Computed values

Y9Sc2InN12 (space group #12), neutral Sc-on-Y antisite (Sc_Y) (site 2 of 4), 24-site supercell | DFT (PBE) | theoretical largest Eg near the Fermi energy: 0.487 eV | theoretical gap between the highest occupied and lowest unoccupied levels: 0.487 eV
ScZnInO4 (space group #160), Ti substituting for Sc (Ti_Sc), sublattice concentration 1/4 | DFT (LDA) | theoretical largest Eg near the Fermi energy: 1.609 eV | theoretical gap between the highest occupied and lowest unoccupied levels: 0.000 eV
ordered Sn0.5Ge0.5S0.5Se1.5, Al substituting for Ge (Al_Ge) in a sheet, dopant: Al, 25% | hybrid DFT (HSE06) | theoretical largest Eg near the Fermi energy: 0.518 eV | maximum local spin moment: 0.117 μB
zinc-blende gallium phosphide, Ge substituting for P (Ge_P), dopant: Ge, 6.25% | DFT (PBE) | theoretical largest Eg near the Fermi energy: 1.402 eV | theoretical gap between the highest occupied and lowest unoccupied levels: 0.000 eV; vs experimental value: undoped GaP (zinc blende, F-43m): band gap 2.26 eV (indirect)
MgScGaO4 (space group #160) | DFT (PBEsol) | theoretical largest Eg near the Fermi energy: 3.222 eV | theoretical gap between the highest occupied and lowest unoccupied levels: 3.222 eV
BiSbSeTe2, Br substituting for Te (Br_Te) (next to 2 Bi and 1 Sb) in a sheet, sublattice concentration 1/8 | DFT (PBE) | theoretical largest Eg near the Fermi energy: 0.420 eV | theoretical gap between the highest occupied and lowest unoccupied levels: 0.000 eV
ScInSi2O7 (space group #5), neutral vacancy on the O sublattice (V_O) (site 3 of 4), 33-site supercell | DFT (r2SCAN) | theoretical largest Eg near the Fermi energy: 3.568 eV | theoretical gap between the highest occupied and lowest unoccupied levels: 3.568 eV
B2Te5 (space group #87), Si substituting for B (Si_B), sublattice concentration 1/8 | DFT (PBE) | theoretical largest Eg near the Fermi energy: 0.655 eV | theoretical gap between the highest occupied and lowest unoccupied levels: 0.000 eV
w-boron nitride | WC | theoretical largest Eg near the Fermi energy: 4.979 eV | theoretical gap between the highest occupied and lowest unoccupied levels: 4.979 eV; vs experimental value: BN (phase not stated): band gap 6.0 eV (indirect)
ordered Ge0.3Si0.7 (space group #8), Ga substituting for Si (Ga_Si) (site 6 of 7), sublattice concentration 1/21 | PW91 | theoretical largest Eg near the Fermi energy: 0.466 eV | theoretical gap between the highest occupied and lowest unoccupied levels: 0.000 eV; vs experimental value: Ge0.3Si0.7 (alloy, amorphous): optical gap 1.5 eV (film, hydrogenated amorphous alloy)
ordered Ge0.875Si0.125 (space group #156) | hybrid DFT (HSE06) | theoretical largest Eg near the Fermi energy: 0.742 eV | theoretical gap between the highest occupied and lowest unoccupied levels: 0.742 eV
ordered Ge0.5Si0.5O2 (space group #65), Ag substituting for Si (Ag_Si), -1.5% biaxial strain in the (001) plane ({001} in the parent tetragonal cell), 1/8 doping | hybrid DFT (HSE06) | theoretical largest Eg near the Fermi energy: 2.796 eV | theoretical gap between the highest occupied and lowest unoccupied levels: 1.490 eV | M_tot per cell: 1 μB | maximum local spin moment: 0.328 μB
germanium nitride (space group #159) | hybrid DFT (HSE06) | theoretical largest Eg near the Fermi energy: 3.825 eV | theoretical gap between the highest occupied and lowest unoccupied levels: 3.825 eV
HfSnS4 (space group #164), neutral S-on-Hf antisite (S_Hf), 24-site supercell | PBE0 | theoretical largest Eg near the Fermi energy: 2.754 eV | theoretical gap between the highest occupied and lowest unoccupied levels: 2.754 eV
Ge5Si7 (space group P3m1), neutral Ge-on-Si antisite (site 2 of 7), 36-atom cell | hybrid DFT (HSE06) | theoretical largest Eg near the Fermi energy: 0.948 eV | theoretical gap between the highest occupied and lowest unoccupied levels: 0.948 eV
ordered AlTe0.5Se0.5 (space group #160), neutral vacancy on the Al sublattice (V_Al) (next to 1 Al and 3 Te), 52-site supercell | DFT (LDA) | theoretical largest Eg near the Fermi energy: 1.143 eV | theoretical gap between the highest occupied and lowest unoccupied levels: 0.000 eV